free-standing (101) slab of tetragonal (P42/nmc) Hf₀.₅Zr₀.₅O₂ with 5 cation layers, indexed with a = 3.6 Å, b = 3.6 Å, c = 5.2 Å, alternating Hf/Zr layers, coverage of 4 HF per 45 Å² surface cell on each side / one-shot HSE06 on r2SCAN+rVV10 orbitals and geometries (remark: not checked against measurements; it may have no barrier to the lower form; sensitive to the arrangement of H; only metastable; the k-mesh can miss a band edge) / E_vac − E_CBM(bulk) at the surface with the higher vacuum level 1.69 eV / depth of the bulk conduction band minimum below vacuum on the lower-vacuum-level side 1.46 eV
4H-SiC in P63mc, Al on Si's site next to interstitial F, on the hexagonal site of Si, net spin 1 μB at charge -1 and 0 μB at charge -2 / DD-r2SCAN (remark: one charge is never the lowest (negative U); the pair isn't bound at some charges; from an extrapolated curve; such values missed their lab check) / Franck–Condon energy EFC in final charge state -1, from the ground-state geometry of initial charge state -2 0.72 eV / Huang-Rhys parameter for charge state -1, from the relaxed geometry of charge state -2 18
amorphous oxide of Ga and Zn in the atomic ratio 2:1, Ga atom (bonded to 4 O at 1.78 to 1.92 Å), melt-quench model no. 4, without defects / r²SCAN (remark: such values missed their lab check; a learned potential made the glass) / C_Q(⁷¹Ga) 18.2 MHz / EFG asymmetry parameter η 0.69
amorphous In-Ga-Zn-O (In:Ga:Zn = 1:3:6), O atom (bonded to 1 Ga and 2 Zn; 3.21 Å from the defect) at interstitial H (charge +1; as a hydroxyl; nearest metals Zn at 2.3 Å, Ga at 2.5 Å, Ga at 2.6 Å, Zn at 2.7 Å and Ga at 3.1 Å) / r²SCAN (remark: not checked against measurements; a learned potential made the glass; without the cell's charged background, about 0.2 eV higher per unit of positive charge; with the core hole its sign may differ) / initial-state O 1s binding energy relative to the average for oxygen in the defect-free film -0.29 eV / ΔEB(O 1s, initial state) with respect to the same site in the defect-free cell 0.11 eV
adsorbate-free Ru(0001), band of the bend of CH bonded to two C and two Ru (the 3rd highest in wavenumber of 3 such; 2 modes per cell) at the reacting site after the step RuCp2 → C10H9Ru* + H* (RuCp2 dissociates at a C-H bond of a ring), slab model with a cell area of 1.0 nm² / r2SCAN+rVV10 (remark: such values missed their lab check in r2SCAN+rVV10; the product may have lower forms) / intensity-weighted mean harmonic frequency 748 cm^-1 / harmonic frequency ω of the deuterated analog (D for H) 555 cm^-1
the reaction Ir(hfac)(CO)2* → Ir(CF3C(O)CC(CF3)O)(CO)2* + H* on Ir(111) precovered with 4.3 C2H5 per nm², 1.61 nm² cell, hfac: hexafluoroacetylacetonate / harmonic transition-state theory on optB88-vdW//rev-vdW-DF2 (remark: the same calculation in rev-vdW-DF2 missed its lab check on clean surfaces' barriers; the barrier may be too high, as the path starts above the reactants' lowest state; may be too fast, as any rise to the separated fragments isn't counted) / log10(kf/s⁻¹) at 200 °C -3.9 / log10(kf/s⁻¹) at 300 °C -1.0 / log10(kf/s⁻¹) at 400 °C 1.1
amorphous In-Ga-Zn-O (In:Ga:Zn = 5:1:6), O atom (bonded to 1 In, 1 Ga and 2 Zn; 2.90 Å from the defect) at interstitial H (charge -1; as H on metal; nearest metals In at 1.8 Å, Ga at 2.2 Å, Zn at 2.6 Å, Zn at 2.7 Å and Ga at 2.9 Å) / HSE06 on r2SCAN geometries (remark: such values missed their lab check; a learned potential made the glass; usually not the lowest form at this charge) / C_Q (e²qQ/h) of ¹⁷O -1.90 MHz
amorphous Ga2O3, Ga atom (bonded to 5 O at 1.90 to 2.19 Å), defect-free, quenched sample 7 / HSE06 on r2SCAN geometries (remark: such values missed their lab check; a learned potential made the glass) / C_Q(⁷¹Ga) 5.1 MHz